Calculated properties

Formula	Case	Functional	Remark	Result
clean W(110) surface	reaction HfCl4 → HfCl3* + Cl* at a full inhibitor layer of (tert-butyl)(dimethylamino)dimethylsilane (bound by SiMe2(tBu)(NMe2) → SiC8H20N* + ½ H2; 2.0 per nm²), less one molecule per cell,, 1.48 nm² supercell	r2SCAN+rVV10	not checked against measurements	apparent barrier (transition state vs. separated reactants) -2.98 eV; activation energy E$_{a}$ referenced to the adsorbed state 0.43 eV; E$_{TS}$(inhibited) − E$_{TS}$(uninhibited), each at its best site 0.04 eV; reaction energy from the separated reactants to the adsorbed products -3.08 eV
clean Mo(110) surface	MoCl5 adsorbed on a full inhibitor layer of phenylphosphonic acid (bound by PhPO3H2 → PC6H6O3* + ½ H2; 2.0 per nm²), at a gas pressure of 10 Pa, in a 1.54 nm² simulation cell	transition-state theory on optB88-vdW//r2SCAN+rVV10	not checked against measurements; each molecule is taken to wait as the bound ion; the adsorbed precursor is ionized, so this holds only at about one per cell; with estimated vibrations	lg θ$_{eq}$ for molecular adsorption at 400 °C, with no reactions considered 0.0